{"compound": "SrNiO2", "space_group": "Cmcm", "system": "on the lattice of SrZnO2", "method": "r2SCAN", "mean NN distance [Å]": 2.094, "mean distance between the nickel site and the 4 closest atoms [Å]": 1.955}
{"compound": "LaAuSe₂", "space_group": "Pnnm, No. 58", "system": "keeping the LaAuS₂ lattice", "method": "HSE06", "mean NN distance [Å]": 2.565, "average Se-site bond length (first coordination sphere) [Å]": 2.446}
{"compound": "PtFe₄Ni₃", "space_group": "C2, No. 5", "system": "[100] axis strained by +4.5%, remaining dimensions unchanged", "method": "PBEsol", "mean NN distance [Å]": 2.471, "shortest center-to-vertex distance in the Pt coordination polyhedron [Å]": 2.552, "maximum distance from Pt to its first-shell neighbors [Å]": 2.648}
{"compound": "KAg2PSe4", "space_group": "I222", "system": "on the lattice of KAu2PSe4", "method": "r2SCAN", "mean NN distance [Å]": 2.453, "mean distance between the silver site and the 2 closest atoms [Å]": 2.485}
{"compound": "Ti₂IrGa₃", "space_group": "R3̄m, No. 166", "system": "keeping the Hf₂IrGa₃ lattice", "method": "r2SCAN", "mean NN distance [Å]": 2.706, "mean distance between the titanium site and the 16 closest atoms [Å]": 3.072}
{"compound": "AgCuF3", "space_group": "Pm-3m", "method": "r2SCAN", "mean NN distance [Å]": 2.134, "lattice parameter a [Å]": 3.942, "mean distance between the copper site and the 6 closest atoms [Å]": 1.971}
{"compound": "SrLa₂TaO₆", "space_group": "R3̄, No. 148", "system": "keeping the SrLa₂RuO₆ lattice", "method": "r2SCAN", "mean NN distance [Å]": 2.136, "mean distance between the tantalum site and the 6 closest atoms [Å]": 2.027}
{"compound": "LuI₃O₉", "space_group": "P2₁/c, No. 14", "system": "keeping the EuI₃O₉ lattice", "method": "PBEsol", "mean NN distance [Å]": 1.875, "mean distance between the lutetium site and the 9 closest atoms [Å]": 2.435}